ωB97M-V/SMD//B3LYP-D4 run on the aqueous cleavage of the Si-O bond of Si(OH)F2-OSiH3 (a cluster model of SiO2) by HF, 1 further explicit water, etchant at 1 mol/L, associative path (remark: this method missed its lab check; a structure keeps a stray imaginary mode) finished: ΔEel(separated reactants → TS4, Si–O scission) = -18.5 kJ mol⁻¹
ωB97M-V/SMD//B3LYP-D4 run on splitting of TaO(OH)2-OTaO(OH)2 (model cluster for Ta2O5) at its Ta–O bond by aqueous HF with two etchant molecules taking part, reactants plus 3 explicit H2O, preformed etchant complex conc. 1 M, incoming group attaches to the metal first (remark: this method missed its lab check; no saddle was found, so a constrained structure stands in for it; includes the metal's uptake of water; the metal may hold too few waters; forms with a further bridge, which can be much lower, were left out) finished: ΔEel(separated reactants → TS4, Ta–O scission) = -182.1 kJ mol⁻¹